Computed values

At the r²SCAN level, a neutral Pt vacancy in Pt3Cd [Pm-3m] (Pt-rich) shows an energy of formation of 0.96 eV. According to r2SCAN+U, a neutral V vacancy in CaVO2 [R-3m] (V-rich) has an energy of formation of 1.77 eV. According to r²SCAN, a neutral Se-site vacancy in Sc$_6$GeSe$_5$ [C2/m] (Se-rich limit) has an energy of formation of 4.28 eV. At the r²SCAN level, a neutral N-site vacancy in HfMoN [P4/nmm] (N-rich limit) shows an energy of formation of 3.61 eV. At the r²SCAN level, a neutral Al-site vacancy in Al$_2$Hf$_5$N$_3$ [R$\bar{3}$m] (Al-rich limit) shows an energy of formation of 3.59 eV. At the r²SCAN level, a neutral Ni-site vacancy in NiPdSi [Pnma] (Ni-rich limit) shows an energy of formation of 1.33 eV. At the r²SCAN level, a neutral N-site vacancy in ε-Ti$_2$N (N-rich limit) shows an energy of formation of 4.60 eV. According to r²SCAN, a neutral C-site vacancy in ZrNb$_2$C$_2$ [C2/m] (C-rich limit) has an energy of formation of 2.05 eV. At the r2SCAN+rVV10 level, a neutral vanadium-site vacancy in LiVSiS$_3$ [P$\bar{3}$1m] (V-rich limit) shows an energy of formation of 2.90 eV. According to r²SCAN, a neutral Bi vacancy in TlBiS2 [R-3m] (Bi-rich) has an energy of formation of 2.90 eV. At the r²SCAN level, a neutral O-site vacancy in GaTaO$_4$ [I4$_1$md] (O-rich limit) shows an energy of formation of 5.42 eV. According to r2SCAN+rVV10, a neutral S-site vacancy in Sc$_2$Zr$_3$S$_9$ [R$\bar{3}$m] (S-rich limit) has an energy of formation of 3.74 eV. At the r²SCAN level, a neutral N-site vacancy in Ti$_{15}$Mo$_5$N$_{19}$ [P4/m] (N-rich limit) shows an energy of formation of 0.86 eV. According to r²SCAN, a neutral N-site vacancy in FeHfN$_2$ [P3m1] (N-rich limit) has an energy of formation of 2.37 eV. At the r²SCAN level, a neutral Te-site vacancy in CaCrTeO$_6$ [P$\bar{3}$1c] (Te-rich limit) shows an energy of formation of 4.80 eV. At the r2SCAN+U level, a neutral O-site vacancy in Cs$_9$K$_3$Mn$_2$W$_4$O$_{24}$ [P$\bar{1}$] (O-rich limit) shows an energy of formation of 1.76 eV. At the r²SCAN level, a neutral Cu vacancy in CuAl [Pm-3m] (Cu-rich) shows an energy of formation of 0.13 eV. According to r²SCAN, a neutral N vacancy in Mn4MoN5 [I4/m] (N-rich) has an energy of formation of 0.55 eV. According to r²SCAN, a neutral Al-site vacancy in Fe$_2$VAl [F$\bar{4}$3m] (Al-rich limit) has an energy of formation of -0.01 eV. According to r²SCAN, a neutral Ga vacancy in Sc7HfAg4Ga4 [P-43m] (Ga-rich) has an energy of formation of 2.75 eV. According to r²SCAN, a neutral N vacancy in AlTaN2 [P63/mmc] (N-rich) has an energy of formation of 5.06 eV. According to r2SCAN+rVV10, a neutral Te-site vacancy in ordered Cd$_{0.25}$Zn$_{0.75}$Te [I$\bar{4}$2m] (Te-rich limit) has an energy of formation of 3.10 eV. According to r²SCAN, a neutral Al-site vacancy in FeAlN$_2$ [I$\bar{4}$2d] (Al-rich limit) has an energy of formation of 7.92 eV. At the r²SCAN level, a neutral N-site vacancy in Mo$_6$NiZn$_3$N$_2$ [R32] (N-rich limit) shows an energy of formation of 1.84 eV.